Computed values

Q: What does r2SCAN meta-GGA give for orthorhombic Pd2Mg9Ca3 (Immm)?
A: The ε1 at 633 nm is -14 and the imaginary part of the dielectric function at 633 nm is 6.7.

Q: What does r2SCAN meta-GGA give for Rh2PtSn (P4/mmm)?
A: The ε1 at 633 nm is 1.5 and the imaginary part of the dielectric function at 633 nm is 35.

Task: estimate the r2SCAN meta-GGA result for Ba3Ga2Sn2 (Immm).
Answer: ε1 at 633 nm 9.2 and imaginary part of the dielectric function at 633 nm 15

Task: estimate the r2SCAN meta-GGA result for tetragonal PtNiCo2N (P4/mmm).
Answer: ε1 at 633 nm -2.0 and imaginary part of the dielectric function at 633 nm 25

Q: What does r2SCAN meta-GGA give for hexagonal Hf3C2As (P63/mmc)?
A: The ε1 at 633 nm is 14 and the imaginary part of the dielectric function at 633 nm is 22.

Q: What does r2SCAN meta-GGA give for cubic Ni2Eu (Fd-3m)?
A: The ε1 at 633 nm is -1.5 and the imaginary part of the dielectric function at 633 nm is 23.

Q: What does r2SCAN+rVV10 give for CaScTe2 (R-3m)?
A: The ε1 at 633 nm is 3.4 and the imaginary part of the dielectric function at 633 nm is 2.6.

Task: estimate the r2SCAN meta-GGA result for tetragonal ZnCa2 (I4/mcm).
Answer: ε1 at 633 nm -12 and imaginary part of the dielectric function at 633 nm 4.4

Task: estimate the r2SCAN meta-GGA result for orthorhombic PtCaSb (Pnma).
Answer: ε1 at 633 nm 5.6 and imaginary part of the dielectric function at 633 nm 8.3

Task: estimate the r2SCAN meta-GGA result for Sr6CaMg5 (Cmmm).
Answer: ε1 at 633 nm -5.1 and imaginary part of the dielectric function at 633 nm 7.3

Q: What does r2SCAN meta-GGA give for tetragonal PdNi3Y2As4 (P-4m2)?
A: The ε1 at 633 nm is 1.4 and the imaginary part of the dielectric function at 633 nm is 16.

Q: What does r2SCAN meta-GGA give for hexagonal PtMg3Y3Ge2 (P-62m)?
A: The ε1 at 633 nm is 2.2 and the imaginary part of the dielectric function at 633 nm is 22.

Q: What does r2SCAN meta-GGA give for monoclinic Zn9Ni3La (C2/m)?
A: The ε1 at 633 nm is -3.3 and the imaginary part of the dielectric function at 633 nm is 19.

Task: estimate the r2SCAN meta-GGA result for rhombohedral Zn2Pd4MgY (R-3m).
Answer: ε1 at 633 nm -9.5 and imaginary part of the dielectric function at 633 nm 10

Task: estimate the r2SCAN meta-GGA result for monoclinic Cu8K3Se6 (C2/m).
Answer: ε1 at 633 nm 7.5 and imaginary part of the dielectric function at 633 nm 3.2

Task: estimate the r2SCAN meta-GGA result for Ba4SrAu5 (P4/mmm).
Answer: ε1 at 633 nm -2.5 and imaginary part of the dielectric function at 633 nm 5.8

Task: estimate the r2SCAN meta-GGA result for tetragonal Cu6BaGe2 (P4/mmm).
Answer: ε1 at 633 nm -8.8 and imaginary part of the dielectric function at 633 nm 14

Task: estimate the r2SCAN meta-GGA result for rhombohedral BiGaAu2 (R-3m).
Answer: ε1 at 633 nm -23 and imaginary part of the dielectric function at 633 nm 19

Task: estimate the r2SCAN meta-GGA result for monoclinic PtY6As2S3 (C2/m).
Answer: ε1 at 633 nm 0.96 and imaginary part of the dielectric function at 633 nm 5.0

Task: estimate the r2SCAN meta-GGA result for monoclinic Ni6Sc2Si (C2/m).
Answer: ε1 at 633 nm -5.6 and imaginary part of the dielectric function at 633 nm 21

Q: What does r2SCAN meta-GGA give for SrPd3CuB (P6/mmm)?
A: The ε1 at 633 nm is -2.7 and the imaginary part of the dielectric function at 633 nm is 24.

Q: What does r2SCAN meta-GGA give for hexagonal Bi2VSc6 (P-62m)?
A: The ε1 at 633 nm is 3.2 and the imaginary part of the dielectric function at 633 nm is 18.

Q: What does r2SCAN meta-GGA give for tetragonal InZr2Mg (I4/mmm)?
A: The ε1 at 633 nm is 2.2 and the imaginary part of the dielectric function at 633 nm is 17.

Q: What does r2SCAN meta-GGA give for tetragonal Ag2LaGeSi (I4mm)?
A: The ε1 at 633 nm is 4.3 and the imaginary part of the dielectric function at 633 nm is 14.

Q: What does r2SCAN meta-GGA give for Sc3Rh4Sn (R-3m)?
A: The ε1 at 633 nm is 0.87 and the imaginary part of the dielectric function at 633 nm is 13.

Task: estimate the r2SCAN meta-GGA result for monoclinic Ta2HfScC4 (P2/m).
Answer: ε1 at 633 nm 8.7 and imaginary part of the dielectric function at 633 nm 10

Q: What does r2SCAN meta-GGA give for MgPt2Al2 (Pmmn)?
A: The ε1 at 633 nm is -11 and the imaginary part of the dielectric function at 633 nm is 10.

Task: estimate the r2SCAN meta-GGA result for Cr3Si (Pm-3n).
Answer: ε1 at 633 nm 3.0 and imaginary part of the dielectric function at 633 nm 38

Task: estimate the r2SCAN meta-GGA result for orthorhombic BiAu5Ba6 (Immm).
Answer: ε1 at 633 nm -1.7 and imaginary part of the dielectric function at 633 nm 11

Task: estimate the r2SCAN meta-GGA result for orthorhombic Cu4La3 (Cmcm).
Answer: ε1 at 633 nm -12 and imaginary part of the dielectric function at 633 nm 19

Q: What does r2SCAN meta-GGA give for tetragonal Mo2TaHf (P4/mmm)?
A: The ε1 at 633 nm is -5.0 and the imaginary part of the dielectric function at 633 nm is 12.

Task: estimate the r2SCAN meta-GGA result for Ti2MnPtC (P4/mmm).
Answer: ε1 at 633 nm 7.0 and imaginary part of the dielectric function at 633 nm 16